First-principles data

With PBEsol+D3(BJ), we obtain for CuAlSSe (R3m) (-2.25% biaxial strain in the (11-20) plane) a volume of 19 Å³ per atom.